When V substituting for Zr (site 3 of 3) in HfZr3S6Se2 (P2/m) (1 in 6) is calculated with HSE06+D3(BJ), the net spin moment of the cell is 1 μB and the largest spin moment on one atom is 1.616 μB.